DFT results

Task: estimate the r2SCAN meta-GGA result for vacancy-mediated cadmium diffusion in MoC (P6̄m2, no. 187) (replacing molybdenum, with a molybdenum-site vacancy as its partner) (remark: this method missed its lab check).
Answer: activation energy of diffusion at a fixed vacancy concentration 2.75 eV

Q: What does r2SCAN meta-GGA give for vacancy-mediated niobium diffusion in WSi₂ (I4/mmm, no. 139) (replacing tungsten, with a tungsten-site vacancy as its partner) (remark: this method missed its lab check; may not be converged with the cell's size; a structure wasn't relaxed in its final electronic state; an upper bound)?
A: The activation energy of diffusion at a fixed vacancy concentration is 7.08 eV.

Q: What does r2SCAN meta-GGA give for Hf migration by the vacancy mechanism in RuAl (Pm-3m) (starting from Hf on Ru's site and a vacancy of Ru, whose lowest pair has Hf moved to Al's site) (remark: this method missed its lab check; an upper bound)?
A: The activation energy of diffusion at a fixed vacancy concentration is 2.15 eV.

Task: estimate the optB86b-vdW on r2SCAN geometries result for Na migration by the vacancy mechanism in Ta2C (P-3m1) (on Ta's site, paired with a vacancy of Ta) (remark: the same calculation in r2SCAN missed its lab check).
Answer: activation energy of diffusion at a fixed vacancy concentration 2.56 eV

Task: estimate the optB86b-vdW on r2SCAN geometries result for vacancy-mediated rhenium diffusion in AlIr (Pm3̄m, no. 221) (replacing iridium, with an iridium-site vacancy as its partner) (remark: the same calculation in r2SCAN missed its lab check; may not be converged with the cell's size; an upper bound).
Answer: activation energy of diffusion at a fixed vacancy concentration 5.63 eV

Task: estimate the PBEsol on r2SCAN geometries result for vacancy-mediated silicon diffusion in AlSc (Pm3̄m, no. 221) (begun from Si on an Sc site and an Sc vacancy, lowest pair configuration with Si relocated to an Al site) (remark: the same calculation in r2SCAN missed its lab check; the whole cell distorts, so it may depend on the cell's size; may not be converged with the cell's size).
Answer: activation energy of diffusion at a fixed vacancy concentration 0.80 eV

Q: What does optB86b-vdW on r2SCAN geometries give for Fe migration by the vacancy mechanism in Ni2Al3 (P-3m1) (on Ni's site, paired with a vacancy of Ni) (remark: the same calculation in r2SCAN missed its lab check; the whole cell distorts, so it may depend on the cell's size)?
A: The activation energy of diffusion at a fixed vacancy concentration is 2.61 eV.

Q: What does RPBE on r2SCAN geometries give for vacancy-mediated scandium diffusion in TiRu (Pm3̄m, no. 221) (begun from Sc on an Ru site and an Ru vacancy, lowest pair configuration with Sc relocated to an Ti site) (remark: the same calculation in r2SCAN missed its lab check; a structure wasn't relaxed in its final electronic state; may not be converged with the cell's size; an upper bound)?
A: The activation energy of diffusion at a fixed vacancy concentration is 3.57 eV.